Calculations on SrCuBi (P6_3/mmc, no. 194) with GGA-PBEsol yield a formation enthalpy of -0.54 eV per atom.

With r2SCAN meta-GGA, we obtain for CeHf2N4 (Cmcm) a formation enthalpy of -1.82 eV per atom.

With rev-vdW-DF2, we obtain for chalcopyrite BeSiAs2 (I-42d) a formation enthalpy of -0.23 eV per atom.

Calculations on BaZnBe2O4 (P-62c) with GGA-PBEsol yield a formation enthalpy of -2.43 eV per atom.

With r2SCAN meta-GGA, we obtain for NdCo4Ga (P6/mmm) a formation enthalpy of -0.17 eV per atom.

Calculations on LaHBr (R-3m, no. 166) with r2SCAN+D4 yield a formation enthalpy of -1.49 eV per atom.

With r2SCAN+rVV10, we obtain for NbS2 (P6_3/mmc, no. 194) a formation enthalpy of -1.21 eV per atom. When NbS2 (phase not stated) is measured, the formation enthalpy is -356 kJ/mol (298.15 K).

Calculations on La5AsS4 (I4/mmm, no. 139) with r2SCAN+rVV10 yield a formation enthalpy of -2.34 eV per atom.

With GGA-PBEsol, we obtain for Hf36CuSn18P17 (P-3m1, no. 164) a formation enthalpy of -0.85 eV per atom.

With r2SCAN meta-GGA, we obtain for PrRuSi (P4/nmm) a formation enthalpy of -0.82 eV per atom.

Calculations on Sc5C2N2 (R-3m, no. 166) (non-spin-polarized) with r2SCAN meta-GGA yield a formation enthalpy of -1.17 eV per atom.

Calculations on InNbO3 (C2/m, no. 12) with HSE06 hybrid DFT yield a formation enthalpy of -2.14 eV per atom.

With r2SCANh, we obtain for Ca12Bi8Ge11SiO48 (I-4) a formation enthalpy of -2.23 eV per atom.

With r2SCAN+D4, we obtain for NbWSeS3 (Pm, no. 6) a formation enthalpy of -1.00 eV per atom.

Calculations on PbSnO4 (P2/c, no. 13) with r2SCAN meta-GGA yield a formation enthalpy of -1.39 eV per atom.

With r2SCAN meta-GGA, we obtain for LiMg6GaO8 (P4/mmm, no. 123) a formation enthalpy of -2.74 eV per atom.